We ran r2SCAN meta-GGA on Te substituting for Sb (site 1 of 2) in Al5As3Sb2 in Cm (1 in 6) and found that its substitution energy E_sub is 0.58 eV.